| Compound | System | Method | Remark | Dopant–vacancy pair binding energy, adjacent Ti vacancy, positive if attractive [eV] | Activation energy of the vacancy hop relative to that of Ti itself (difference in barriers minus vacancy binding) [eV] |
|---|---|---|---|---|---|
| substitutional Pt on the Ti site in amorphous Ti₄₂C₁₇N₄₁ | averaged over the different sites | PBEsol on r2SCAN geometries | not checked against measurements; a learned potential made the glass; some hops differ from the host atom's; only 2 sites gave a value; sites were chosen for an easy hop of the host's atom | 0.35 | -0.78 |
| substitutional Re on the Ti site in amorphous TiSi | averaged over the different sites | PBEsol on r2SCAN geometries | not checked against measurements; a learned potential made the glass; some hops differ from the host atom's; sites were chosen for an easy hop of the host's atom | -0.24 | 0.54 |